Computed values

* Ir (No. 225), N interstitial at the (1/2)⟨110⟩ dislocation of 60° character, 1/2⟨110⟩(111) slip system, dislocation line along ⟨110⟩, one defect every 8.1 Å along the dislocation: GGA-PBEsol N nearest-neighbour distance in bulk 1.89 Å, Lowdin charge of N, bulk -0.59 e
* Si (No. 227), N dopant on the Si lattice site at the Shockley partial with 90° between its line and Burgers vector, Burgers vector 1/6⟨112⟩, line along ⟨110⟩, glide plane (111), core structure: glide set, with the double-period reconstruction, one defect per 15.4 Å of line: r²SCAN nearest-neighbor distance of N at the dislocation core, charge state 0 1.8 Å, Löwdin charge on N at the dislocation core in charge state 0 -0.88 e, local magnetic moment of N at the dislocation core, charge state 0 (Hirshfeld partitioning) 0.05 Bohr magnetons, lowest-energy site to core center distance (q = 0) 4.1 Å, excess Voronoi volume of its most stable site in the clean dislocation core, for charge state 0 -5.0 %